Calculated properties

crystal  symmetry  system  theory  result
BaPtRuO6  P312  -  r²SCAN  bulk modulus 98 GPa
YMgSn2  #121  -  r²SCAN  field gradient Vzz (Mg) 0.77 ×10²¹ V/m²; field gradient's asymmetry (Mg) 0.23; quadrupole coupling size (Mg) 3.71 MHz; highest NQR line (Mg) 1.10 MHz
Y6Ru5Pt  #71  -  r²SCAN  colour CIELAB (L*) 72; colour CIELAB (a*) 5; colour CIELAB (b*) 9; colour CIELAB (C*) 10
cubic Rb2TiF6  #225  -  r²SCAN  electrons per atom (filled shells, Rb 4p) 6.0; band centre from the valence band top (filled shells, Rb 4p) -6.30 eV; electrons per atom (filled shells, Ti 3d) 1.8; band centre from the valence band top (filled shells, Ti 3d) -2.21 eV; electrons per atom (filled shells, F 2p) 5.6; band centre from the valence band top (filled shells, F 2p) -1.06 eV
Sr2Ag3Ge  #25  -  r²SCAN  interband ε2 (0.5 eV) 16; interband ε2 (0.75 eV) 25; interband ε2 (1 eV) 29; interband ε2 (1.25 eV) 18; interband ε2 (1.5 eV) 11; interband ε2 (2 eV) 15
CaMg2FeH8  P-3m1  57Fe Mössbauer spectrum  r²SCAN  isomer shift against α-iron (Fe) -0.08 mm/s; quadrupole splitting (Fe) 0.16 mm/s; field gradient Vzz (Fe) 0.96 ×10²¹ V/m²; field gradient's asymmetry (Fe) 0.00
Sc4ZnS2  Cmcm  -  r²SCAN  width of hyperbolic range 0.00 eV; mean interband ε2 from 800 to 2500 nm 27
RbKPaCl6  P-31c  -  r²SCAN+rVV10  net moment 0.11 μB/atom